Simulation summary

Calculations on the In3AsS6 (001) surface (P-1) with r2SCAN+rVV10 yield a surface energy of 0.34 J/m2. With r2SCAN, we obtain for AuInO2 (P63/mmc) (remark: with spin-orbit coupling) an energy above competing phases of 41 meV/atom. Calculations on Zn3Sb2O8 (P21/c) with r2SCAN+rVV10 yield a bulk modulus of 102 GPa. With HSE06, we obtain for CsNaHfTe3 (Cmcm) a computed least direct gap of 0.90 eV.